DFT results

- Ru(0001), with a quarter layer of O in hcp hollows (2×2), surface Ru atom (bonded to 9 Ru, and to O of the adsorbate; 1.2 Å below the adsorbate-free surface's top heavy atom) beside intact adsorbed tBuCOOH, coverage 0.99 per nm²: r2SCAN on r2SCAN+rVV10 geometries Bader charge of Ru (ground state) 0.19 e, Bader charge of Ru (with the core hole, counting its charge) -0.12 e
- clean RuAl(110) surface, surface Ru atom (bonded to 6 Al and 4 Ru, and to Ga of the adsorbate; level with the adsorbate-free surface's top heavy atom; one of 2 alike) beside reacted GaEt3 (split into C2H5Ga (on Al and Ru) and 2 × C2H5 (on Ru)), coverage 1.00 per nm²: r2SCAN on r2SCAN+rVV10 geometries (remark: other products may be lower) Bader charge of Ru (ground state) -1.88 e, Bader charge of Ru (with the core hole, counting its charge) -1.72 e, range of the initial-state Ru 3d5/2 shifts over the like atoms (highest less lowest) 0.15 eV